First-principles data

Crystal; Space group; System; Theory; Calculated energy gap [eV]; experimental value
PtCu3; I4/mmm; -; MVS; 0.00; PtCu3 (disordered fcc (A1), Fm-3m): band gap 0 eV (metallic, no gap)
rhombohedral Pb3Sn2Se5 (lead tin selenide); R-3m; (11-20) slab, 8.5 Å film; hybrid DFT (HSE06); 1.37; -
monoclinic Sc6S5 (scandium sulfide); C2/m; (110) slab, 10.3 Å film; HISS; 0.00; -
Hf4CN3; P-3m1; (10-10) surface, 10.9 Å film; r²SCAN+D3(BJ)-ATM; 0.00; -
orthorhombic Mn-Fe-Co compound Mn6FeCo5; Immm; (001) slab, 11.9 Å film; HISS; 0.00; -
tetragonal HfAgGe2 (hafnium silver germanide); P4/nmm; (100) slab, 7.7 Å film; DFT (PBEsol); 0.00; -
orthorhombic Hf2ZrCoCu2Al3; Amm2; (110) slab, 3.7 Å film; hybrid DFT (HSE06); 0.17; -
orthorhombic Sr3SiCl2; Immm; -; hybrid DFT (HSE06); 0.62; -
rhombohedral barium tin oxide; R-3; -; HSE12; 4.94; BaSnO3 (perovskite, Pm-3m): band gap 3.1 eV
tetragonal Ti-Ta-Mo compound TiTaMo2; P4mm; (110) slab, 4.4 Å film; DFT (r2SCAN); 0.00; -
Ti-In compound Ti5In4; -; slab cut parallel to the (110) plane, about 7 Å thick, with Pb for the outermost In; DFT (PBEsol); 0.00; -
rhombohedral CsHSe; R3m; (11-20) slab, 11.2 Å film; hybrid DFT (HSE06); 3.66; -